First-principles data

Within DFT-PBEsol, a perovskite SrTiO₃/CaZrO₃ (111) superlattice (3/1 period, free-standing, rhombohedral R3, apc ≤ bpc ≤ cpc) (remark: the same calculation in r2SCAN+rVV10 missed its lab check; the cell is polar, so this may be a frozen ferroelectric's response; omits the quantum motion that keeps real SrTiO3 non-polar) is found to have a soft-mode share of the ionic permittivity along b of 0.20 and a soft-mode share of the ionic permittivity along c of 0.20.

Hf_Nb in a-Ni₆₀Nb₄₀ (mean across local environments, one per site) was studied in RPBE on r2SCAN geometries (remark: the same calculation in r2SCAN missed its lab check; a learned potential made the glass; only 2 sites gave a value; sites were chosen for an easy hop of the host's atom), where its activation energy of the vacancy hop relative to Nb's own (barrier difference less binding) equals -0.43 eV.

Within rev-vdW-DF2//r2SCAN+rVV10, the etch step Cl2(g) → Cl (on the site's neighbour Si and the site's own Sn) + Cl (on the site's own Sn), with the surface's Si-Sn (the named bond) parted (the first reaction of Cl2 near the Sn-Si back bond of (*Si)2SnCl2; once the site has reacted with 1 Cl2; Sn in place of the reacting Si atom) on Si(100)-(2×1):Cl with one Cl per dimer atom (1.18 nm² supercell) (remark: not checked against measurements; includes the strain of a crowded layer) is found to have an adsorption energy before reaction (negative if bound) of -0.25 eV and a reaction energy (from the separated reactants to the product) of -1.97 eV.

Within DFT (r2SCAN), a silicon-for-hafnium substitution neighboring a scandium-for-hafnium substitution (Si_Hf–Sc_Hf) in HfZrO₄ (HZO) (space group Pc) (polar orthorhombic phase, Hf and Zr in alternate (001) planes, charge -1, atom: O with 2 Zr at 2.05 to 2.15 Å, 1 Sc at 2.06 Å and 1 Si at 2.66 Å, 2.1 Å from the defect) is found to have a Bader charge of O (ground state) of -1.29 e and a change in the Bader charge of O (from the perfect crystal) of 0.05 e.

A Cl atom (in AlCl2; bonded to Al, and to Ta of the surface) of the adsorbed product of the step AlCl3 → AlCl2* + Cl* on clean Ta(110) (0.81 nm⁻² coverage) was studied in r2SCAN on r2SCAN+rVV10 geometries (remark: the product may have lower forms), where its Bader charge of Cl (ground state) equals -0.77 e, its Bader charge of Cl (with the core hole, counting its charge) equals -0.14 e and its adsorbate's gain of Bader electrons with the core hole (which overstates the charge transfer) equals 0.60.

Within ωB97M-V//ωB97X-D3(BJ), gaseous MnCp(CO)2(CNMe)⁻ (anion of: dicarbonyl(cyclopentadienyl)(methyl isocyanide)manganese) (remark: the ion is at best metastable) is found to have a ground-state spin multiplicity of 2.

An O atom (of a hydroxyl; neighbours Ga at 1.96 Å (which has 5 O), Ga at 2.28 Å (5 O), In at 2.28 Å (6 O); H at 0.990 Å; 0.99 Å from the defect) at interstitial H (charge +1; as a hydroxyl; nearest metals Ga at 2.4 Å, In at 2.6 Å, Ga at 2.7 Å, In at 2.7 Å and Ga at 2.8 Å) in amorphous indium gallium oxide with an atomic In:Ga ratio of 2:1 was studied in HSE06 on r2SCAN geometries (remark: such values missed their lab check; a learned potential made the glass), where its quadrupole coupling C_Q of ¹⁷O equals -4.47 MHz and its field-gradient asymmetry η equals 0.61.

Within r2SCAN+rVV10, the AbC AbC stacking configuration of the parallel MgBr₂-on-SnSe₂ bilayer (stacking written from the bottom layer up, anion sites capitalized, lattice mismatch fully accommodated by strain) (remark: not checked against measurements) is found to have an interlayer spacing between the facing atomic planes of 3.277 Å, an electrostatic potential step (vacuum above minus below) of 123.9 mV, an interlayer shear mode of rigid layers of 14.3 cm-1, an interlayer breathing mode of rigid layers of 28.3 cm-1 and an electron transfer from the lower layer to the upper of -3.21 ×10¹² cm⁻².

the aqueous cleavage of the Si-Si bond of SiH(OH)-Si on an edge of a ten-atom cage cut from silicon and capped with H, as on a (100) face (a cluster model of silicon) by acid hydrolysis with H3O⁺ (extra explicit H2O: 3, etchant: 1 mol/L, pathway: direct, no adduct) was studied in r2SCAN-D4/SMD//B3LYP-D4 (remark: this method missed its lab check; probably too high, as the hydronium must stay beside the bond), where its Gibbs energy barrier at 25 °C (largest rise from the reactants or any minimum reached first) equals 133.0 kJ/mol and its log10 of the Eyring rate per bond in s⁻¹ (25 °C, 1 mol/L of etchant) equals -10.5.

dissociation of adsorbed Al(CH₃)₂Cl₂ into Al(CH₃)₂Cl* and Cl* on Al-terminated Ni₂Al₃(101̄1) was studied in optB88-vdW//rev-vdW-DF2 (remark: the same calculation in rev-vdW-DF2 missed its lab check), where its activation barrier from the adsorbed reactant equals 0.16 eV.

Within r2SCAN+rVV10//rev-vdW-DF2, the reaction Mo((CH3)3CN)2(N(CH3)2)2* → Mo((CH3)3CN)(N(CH3)2)2* + (CH3)3CN* on Mo(321) precovered with 3.0 N(CH3)2 per nm² (1.67 nm² surface supercell) (remark: the same calculation in rev-vdW-DF2 missed its lab check on clean surfaces' barriers; the saddle has no imaginary mode on a rigid slab; any barrier to entering the layer is left out) is found to have an energy of the transition state relative to the gas-phase reactant of -0.05 eV.

Within r2SCAN+rVV10, the ligand transfer F* + SiCl3(CH3) → Cl* + SiFCl2(CH3), which hands Cl to a top Si atom (originally bonded to 3 O and 1 F) on amorphous SiO₂ with 4.1 F/nm² (surface unit cell of 1.45 nm²) (remark: one patch of a glass that a learned potential made; the surface is metastable, as it has a lower form) is found to have a length of the new Cl-Si bond in the product of 2.01 Å.

Within HISS, Ge on Hf's site near the interface of monoclinic HfO2(001) on amorphous SiO2 (in monoclinic HfO₂, 0.5 Å from interface 2, at a 7-O coordinated site) (remark: one site in one model; shallow levels aren't counted) is found to have a stable charge with the Fermi level at the VBM of monoclinic HfO2 of 2 e and a stable charge with the Fermi level at the CBM of monoclinic HfO2 of -2 e.

C_1 on clean InAs(110) was studied in rev-vdW-DF2 (remark: not checked against measurements; the adatom is metastable, as it's lower once it enters or rearranges the surface), where its adsorption energy from the free atom (negative if bound) equals -3.894 eV.

A missing oxygen atom neighboring a nitrogen-for-oxygen substitution (V_O–N_O) in rhombohedral lanthanum aluminate (charge +1, atom: Al with 4 O at 1.79 to 1.91 Å and 1 N at 1.86 Å, 1.9 Å from the defect) was studied in DFT (r2SCAN), where its Bader charge of Al (ground state) equals 2.46 e and its change in the Bader charge of Al (from the perfect crystal) equals -0.06 e.

the formation of PtH(CH₃)₂(PH₂) from Pt(CH₃)₂ and PH₃ by gas-phase oxidative addition was studied in ωB97X-D3(BJ) (remark: a species has a lower, rearranged form; a species is a high-lying triplet, not what would really form), where its reaction entropy at 298 K and 1 bar equals -125.9 J/(mol K) and its zero-point contribution to the reaction enthalpy equals 0.7 kJ/mol.